bare Cu(111), surface Cu atom (bonded to 9 Cu, and to 2 Al of the adsorbate; 0.1 Å above the adsorbate-free surface's top heavy atom) beside reacted Al2Cl6 (split into Al2Cl5 (on Cu) and Cl (on Cu)), coverage 1.14 per nm² | r2SCAN on r2SCAN+rVV10 geometries (remark: other products may be lower) | Bader charge on Cu in the ground state -0.58 e | final-state Bader charge of Cu, including the core-hole charge 0.01 e
one Cu adatom on free-standing monolayer h-BN with a four-atom hole (one N and its three neighbours) whose 6 rim atoms are replaced by O, as adsorbed | r2SCAN+rVV10 | Bader charge of Cu 0.03 e | Hirshfeld magnetic moment of Cu 0.81 μB | net spin moment 1 μB | minimum Cu–O distance 2.28 Å
bare Cu₂O (111) substrate, surface Cu atom (bonded to O, and to Cl of the adsorbate; 0.6 Å below the adsorbate-free surface's top heavy atom) beside reacted HCl (split into Cl (on Cu) and H (on O)), adsorbed at a surface density of 0.81 × 10¹⁴ per cm² | r2SCAN on r2SCAN+rVV10 geometries (remark: another termination may be more stable; the surface is metastable, as it has a lower form; includes a rearrangement of the slab; other products may be lower) | Bader charge on Cu in the ground state 0.49 e | final-state Bader charge of Cu, including the core-hole charge 1.05 e